DFT results

| crystal | symmetry | case | functional | ΔE_sub [eV] |
|---|---|---|---|---|
| Pd | Fm-3m | Ag substituting for Pd, 1 in 27 | MACE-MPA-0 (machine-learned potential) | -0.02 |
| rock-salt NaF | Fm-3m | O substituting for F, 1 in 16 | SevenNet-l3i5 (machine-learned potential) | 4.65 |